First-principles data

r²SCAN gives Au2 Eu2 Sn5 [P2₁/m] a mean Bader charge on europium atoms of 1.33 e, a mean Bader charge on gold atoms of -1.14 e and a mean Bader charge on tin atoms of -0.07 e. r²SCAN+rVV10 gives Tl3Sc2PaS6 [C2/m] a mean Bader charge on thallium atoms of 0.49 e, a mean Bader charge on scandium atoms of 1.85 e, a mean Bader charge on protactinium atoms of 2.21 e and a mean Bader charge on sulfur atoms of -1.23 e. r²SCAN predicts that Ba2 Ga1 Pt6 Sn1 [C2/m] has a mean Bader charge on barium atoms of 1.39 e, a mean Bader charge on platinum atoms of -0.69 e, a mean Bader charge on gallium atoms of 0.64 e and a mean Bader charge on tin atoms of 0.73 e. r²SCAN predicts that Hf4Co3Ir [R-3m] has a mean Bader charge on hafnium atoms of 1.49 e, a mean Bader charge on cobalt atoms of -1.17 e and a mean Bader charge on iridium atoms of -2.44 e. r²SCAN gives Ag1 Pd15 Sn4 [P4/mmm] a mean Bader charge on palladium atoms of -0.25 e, a mean Bader charge on silver atoms of 0.15 e and a mean Bader charge on tin atoms of 0.89 e. r²SCAN gives Al1 La1 Ni3 Zn1 [P2/m] a mean Bader charge on lanthanum atoms of 1.40 e, a mean Bader charge on nickel atoms of -0.81 e, a mean Bader charge on zinc atoms of -0.32 e and a mean Bader charge on aluminum atoms of 1.34 e. r²SCAN+rVV10 predicts that rock salt holmium polonide has a mean Bader charge on holmium atoms of 1.48 e and a mean Bader charge on polonium atoms of -1.48 e. r²SCAN+rVV10 predicts that La2 Pt1 Te1 [P6₃/mmc] has a mean Bader charge on lanthanum atoms of 1.56 e, a mean Bader charge on platinum atoms of -1.84 e and a mean Bader charge on tellurium atoms of -1.28 e. r²SCAN gives Al1 Ga3 Zr4 [Pmm2] a mean Bader charge on zirconium atoms of 1.30 e, a mean Bader charge on gallium atoms of -1.58 e and a mean Bader charge on aluminum atoms of -0.46 e. r²SCAN+rVV10 gives Ag4 Br1 Cl2 F1 [Pmn2₁] a mean Bader charge on silver atoms of 0.59 e, a mean Bader charge on bromine atoms of -0.48 e, a mean Bader charge on chlorine atoms of -0.56 e and a mean Bader charge on fluorine atoms of -0.77 e. r²SCAN gives Al2 Pd1 Zr1 [Pnma] a mean Bader charge on zirconium atoms of 1.37 e, a mean Bader charge on palladium atoms of -2.41 e and a mean Bader charge on aluminum atoms of 0.52 e. r²SCAN+rVV10 gives I6 In3 Na2 Rb1 [C2/m] a mean Bader charge on rubidium atoms of 0.81 e, a mean Bader charge on sodium atoms of 0.87 e, a mean Bader charge on indium atoms of 0.63 e and a mean Bader charge on iodine atoms of -0.74 e.